Simulation summary

crystal; space group; system; method; remark; result
Cu₃Al; No. 59; Cu-Al divacancy, a < b setting; r2SCAN; "this method missed its lab check on diffusion in compounds; its lowest form is 2 × Cu vacancy plus Cu on Al's site; a lower path may exist"; "migration energy along b, referenced to the lowest-energy metastable state on the migration path 0.89 eV; ETS for migration along [010], with the unreconstructed defect as the energy zero 0.90 eV; migration energy Em (∥ c) 1.10 eV; Q∥c (formation plus migration), stoichiometric crystal at 300 °C 3.40 eV; Em (∥ c) from the lowest metastable minimum on the path 0.89 eV; Esp − E_unrec (∥ c), saddle point minus unreconstructed defect 0.94 eV"
atomic Ta adsorbed on the Si-terminated (211) facet of Ta₂Si (structure type CuAl₂); -; unreconstructed surface; PBEsol; "the same calculation in r2SCAN missed its lab check on pure metals' adatoms; its lowest form is Ta on Si's site plus Si adatom; another, rearranged cut of this plane is lower; this ideal face wouldn't be stable in equilibrium"; "Em across [-111] (from the lowest metastable state on the path) 2.01 eV; E_saddle (⊥ [-111], relative to the unreconstructed defect) 1.96 eV"
ScSi; Cmcm; Si on Sc's site paired with one Sc vacancy; RPBE; "the same calculation in r2SCAN missed its lab check on diffusion in compounds; its lowest form is 2 × Sc vacancy plus Si interstitial; a lower path may exist"; "migration energy along b, referenced to the lowest-energy metastable state on the migration path 1.80 eV; ETS for migration along [010], with the unreconstructed defect as the energy zero 1.84 eV; migration energy Em (∥ c) 1.57 eV; Q∥c (formation plus migration), stoichiometric crystal at 300 °C 5.96 eV; Em (∥ c) from the lowest metastable minimum on the path 1.51 eV; Esp − E_unrec (∥ c), saddle point minus unreconstructed defect 1.56 eV"
Pd₂Al₃; No. 164; Pd on Al's site paired with one Al vacancy; PBEsol; "the same calculation in r2SCAN missed its lab check on diffusion in compounds; its lowest form is 2 × Al vacancy plus Pd interstitial; a lower path may exist"; "Em (∥ c) from the lowest metastable minimum on the path 1.00 eV; Esp − E_unrec (∥ c), saddle point minus unreconstructed defect 0.91 eV"
the Ti vacancy on Si-terminated C49 TiSi2(021); -; ideal cut; RPBE; "the same calculation in r2SCAN missed its lab check on pure metals' adatoms; its lowest form is Si vacancy plus Ti vacancy plus Si adatom; a lower path may exist; another, rearranged cut of this plane is lower; this ideal face wouldn't be stable in equilibrium"; "Em across [100] (from the lowest metastable state on the path) 2.32 eV; E_saddle (⊥ [100], relative to the unreconstructed defect) 2.32 eV"
Zr adatom on (001)-oriented C49 ZrSi₂ with a mixed Si/Zr outermost layer; -; unreconstructed surface; PBEsol; "the same calculation in r2SCAN missed its lab check on pure metals' adatoms; its lowest form is Zr on Si's site plus Si adatom; a lower path may exist; uses lower magnetic states in which it wasn't relaxed; this ideal face wouldn't be stable in equilibrium"; "Em across [100] (from the lowest metastable state on the path) 3.24 eV; E_saddle (⊥ [100], relative to the unreconstructed defect) 3.27 eV"
single ruthenium atom adsorbed on the Al/Ru-terminated (211) face of RuAl in the CsCl structure; -; unreconstructed surface; RPBE; "the same calculation in r2SCAN missed its lab check on pure metals' adatoms; its lowest form is Ru on Al's site plus Al adatom; uses lower magnetic states in which it wasn't relaxed; this ideal face wouldn't be stable in equilibrium"; "Em across [01-1] (from the lowest metastable state on the path) 0.80 eV; E_saddle (⊥ [01-1], relative to the unreconstructed defect) 0.78 eV"
Ru₂Si; No. 62; Ru on Si's site paired with one Si vacancy; PBEsol; "the same calculation in r2SCAN missed its lab check on diffusion in compounds; its lowest form is Ru vacancy plus 2 × Ru on Si's site; a lower path may exist"; "migration energy along b, referenced to the lowest-energy metastable state on the migration path 3.26 eV; ETS for migration along [010], with the unreconstructed defect as the energy zero 3.18 eV; migration energy Em (∥ c) 3.89 eV; Q∥c (formation plus migration), stoichiometric crystal at 300 °C 7.17 eV; Em (∥ c) from the lowest metastable minimum on the path 3.64 eV; Esp − E_unrec (∥ c), saddle point minus unreconstructed defect 3.31 eV"
the Hf adatom on Hf/Si-terminated C49 HfSi2(001); -; ideal cut; RPBE; "the same calculation in r2SCAN missed its lab check on pure metals' adatoms; its lowest form is Hf on Si's site plus Si adatom; a lower path may exist; uses lower magnetic states in which it wasn't relaxed; this ideal face wouldn't be stable in equilibrium"; "Em across [100] (from the lowest metastable state on the path) 2.78 eV; E_saddle (⊥ [100], relative to the unreconstructed defect) 2.89 eV"
Al_ad on Al/Li-terminated L1_2-Al₃Li(110); -; topmost atoms moved to the most favorable positions found, as-cut periodicity retained; PBEsol; "the same calculation in r2SCAN missed its lab check on pure metals' adatoms; its lowest form is Al on Li's site plus Li adatom; this form of the face wouldn't be stable in equilibrium"; Em across [001] (from the lowest metastable state on the path) 0.30 eV
Al₅W; No. 182; Al on W's site paired with one W vacancy; r2SCAN; "this method missed its lab check on diffusion in compounds; its lowest form is Al vacancy plus 2 × Al on W's site; uses lower magnetic states in which it wasn't relaxed"; Em (∥ c) from the lowest metastable minimum on the path 4.52 eV